Within r2SCAN, (111) cleavage through a layer of substitutional Sc on Rh sites in metallic rhodium (Rh) (Fm-3m) (Sc coverage 4.0 atoms nm⁻² or 1 per 4 primitive 1×1 cells, no net cell charge, cleavage through a 2.19 Å interlayer gap, Sc on the relaxed free surface after separation) (remark: r2SCAN probably overstates the clean faces' magnetism) is found to have a Bader charge of Sc of 1.57 e, a shortest Sc-Rh distance of 2.701 Å and a height of Sc above the outermost host atom of 0.27 Å.
Within r2SCAN, S on C's site next to Sc on Si's site in 4H-SiC (P63mc) (4H polytype, charge +1, on the C site with 4 Si at 1.89 Å and the Si site with 4 C at 1.88 to 1.89 Å, atom: Sc with 4 C at 2.07 to 2.37 Å, 1 S at 2.46 Å and 3 Si at 2.68 Å, part of the defect) is found to have a Bader charge of Sc (ground state) of 1.66 e.
Within r2SCAN, Sc migration by the vacancy mechanism in Pd2Si (P-62m) (on Pd's site, paired with a vacancy of Pd) is found to have a Bader charge of Sc (in the lowest state) of 1.66 e, a magnetic moment of Sc (in the lowest state) of 0 μB, a relaxation volume (in the lowest state) of -0.8 Å³, a shortest Sc-Pd distance (in the lowest state) of 2.79 Å and a shortest Sc-Si distance (in the lowest state) of 2.84 Å.
The Zr-Zr pair (ZrSc–ZrSc) in bixbyite scandium(III) oxide (charge 0, on the Sc site with 6 O at 2.08 to 2.16 Å, atom: Sc with 6 O at 2.08 to 2.32 Å, 3.4 Å from the defect) was studied in r2SCAN, where its Bader charge of Sc (ground state) equals 1.96 e and its change in the Bader charge of Sc (from the perfect crystal) equals -0.11 e.